Sn substituting for In (site 1 of 4) in RhIn5 (space group Pmma) (1 in 20) was studied in PBEsol, where its substitution energy E_sub equals 0.04 eV. A Cr atom occupying a Mo lattice site in hexagonal WMoS2Te2 (space group P-6m2, no. 187) (1/4 substitution) was studied in rev-vdW-DF2, where its substitution energy E_sub equals 0.53 eV. Zr substituting for Ti in BaTiS4 (space group C2/c) (1 in 8) was studied in HSE06, where its substitution energy E_sub equals -0.61 eV. Within rVV10, a Pb atom occupying a Bi lattice site in monoclinic Bi2Sb2SeTe5 (space group C2/m, no. 12) (1/6 substitution) is found to have a substitution energy E_sub of 0.16 eV. Within HSE06, a Pb atom occupying an In lattice site in monoclinic GaInSSe (space group P2/m, no. 10) (1/8 substitution) (remark: doubtful: it includes the strain energy of another functional's geometry) is found to have a substitution energy E_sub of 1.86 eV. Co substituting for Al in RbAlC2O6 (space group R-3) (1 in 4) was studied in r2SCAN, where its substitution energy E_sub equals 5.83 eV. Within r2SCAN+D3(BJ)-ATM, a Ge atom occupying an O lattice site in CaO (calcium oxide) (1/27 substitution) is found to have a substitution energy E_sub of 10.86 eV. Within BEEF-vdW, a F atom occupying an O lattice site (site 1 of 4) in monoclinic ZnCuP2O7 (space group C2, no. 5) (1/28 substitution) (remark: doubtful: it includes the strain energy of another functional's geometry) is found to have a substitution energy E_sub of 0.07 eV.